{"compound": "silicon (100)-(2×1) whose dimers each hold one OH and one hydrogen, with all OH on the same side of the row", "system": "etch step (*Si)2(*SiH)Si(OH) + HF(g) → (*Si)(*SiH)SiF(OH) + *SiH (HF breaking the Si-Si back bond), 1.18 nm² surface cell", "method": "ωB97M-V//r²SCAN+rVV10 with a CCSD(T) cluster correction", "remark": "not checked against measurements", "adsorption energy before reaction (negative if bound) [eV]": -0.63, "reaction energy (from the separated reactants to the product) [eV]": -0.82}